PET-OMat-S (machine-learned potential) predicts that a neutral H interstitial in VPd5Au2 (I4/mmm) (32-atom cell, from the pure elements) has an E_f of 0.10 eV. HSEsol gives Cd3Hg2Se2Te3 (Cm, no. 8) a computed minimum vertical band gap of 0.588 eV. r²SCAN predicts that a neutral Ba vacancy in BaZrIr (P4/nmm) (24-atom cell, from the pure elements) has an E_f of 1.44 eV. LDA predicts that Zr2NbTi3Ge2Si (Amm2, no. 38) has a near-Fermi-level density of states (DOS, window half-width ≈ 0.4 eV) of 0.534 states/eV per atom. optB86b-vdW gives Nb2Ru3Al(110) (P4/mmm, no. 123) (8.8 Å thick film) a work function of 4.60 eV. PBEsol predicts that a neutral Cu interstitial in InAl4As4Sb (R3m) (40-atom cell, from the pure elements) has an E_f of 1.45 eV. HISS+SOC predicts that Ba2Zn2O2SeTe(11-20) (P3m1, no. 156) (8.4 Å thick film) has a computed band gap of 3.19 eV. r²SCAN gives Si substituting for In (site 3 of 6) in a sheet of In6Ga2TeSe7 (1 in 12) (remark: doubtful) a work function of 3.80 eV. r²SCAN predicts that the (101) surface of BaYCo4P4 (P4/mmm) (10.6 Å film) has a work function of 4.41 eV. LDA predicts that a neutral Ca-on-Sb antisite defect (CaSb) (site 2 of 4) in CaSb2S4 (P1, no. 1) (28 atoms per supercell, pure elements as reference) (remark: doubtful: it includes the strain energy of another functional's geometry) has an E_f of -3.43 eV. TPSS gives HfMoSb (I4/mmm, no. 139) a near-Fermi-level density of states (DOS, window half-width ≈ 0.4 eV) of 0.387 states/eV per atom. HSE03 predicts that the (010) surface of NaO3 (Imm2) (13.5 Å film) has a near-Fermi-level density of states (DOS, window half-width ≈ 0.2 eV) of 0.259 states/eV per atom. HSE06 predicts that Na4InBr5 (I4/m, no. 87) has a computed band gap of 3.36 eV. LDA gives the neutral Sb vacancy (VSb) (site 1 of 5) in Ga8As3Sb5 (Pm, no. 6) (32 atoms per supercell, pure elements as reference) (remark: doubtful: it includes the strain energy of another functional's geometry) an E_f of 2.75 eV. SCAN+rVV10 predicts that Si on the Li site (SiLi) (4-fold site) in anticotunnite lithium oxide (1-in-32 replacement) (remark: doubtful: it includes the strain energy of another functional's geometry) has a ΔE_sub of 4.49 eV. HSE06 gives Cu substituting for Pd (5-fold site) in Y2Pd3ZnSi4 (P-4m2) (1 in 12) a ΔE_sub of 1.28 eV.